DFT results

Q: What does r²SCAN give for an In atom (neighbours O at 2.06, 2.07, 2.12, 2.17, 2.34 and 2.55 Å; nearest metal Ga at 2.89 Å; 3.3 Å from the defect) at interstitial H (charge 0; as H on metal; nearest metals Zn at 1.8 Å, Zn at 2.3 Å, In at 3.2 Å, Ga at 3.2 Å and In at 3.3 Å) in glassy InGaZnO4 (remark: a learned potential made the glass; the structure isn't a minimum in HSE06; this form is never the stable one in HSE06)?
A: The s-projected atomic spin population (PAW sphere) is -0.001 electrons, the np↑ − np↓ within the atomic PAW sphere is -0.001 electrons and the d component of the site-projected spin magnetisation (PAW sphere) is 0.000 electrons.